- Nd$_2$Ni$_2$S [R$\bar{3}$m, no. 166]: r²SCAN bulk modulus K 91 GPa
- Ba$_7$Fe$_8$CrAs$_{16}$O$_{44}$ [Pm, no. 6]: r2SCAN+U formation enthalpy -1.92 eV per atom
- MnFe$_4$Ga(1$\bar{1}$1) slab [P$\bar{1}$, no. 2]: r²SCAN E$_{vac}$ − E$_F$ 4.06 eV
- Ba$_3$Mg$_2$ [R$\bar{3}$, no. 148]: r²SCAN density ρ 3.05 g/cc, E$_{coh}$ per atom 1.90 eV per atom, electronic density of states at the Fermi level N(E$_F$) 0.97 per eV per atom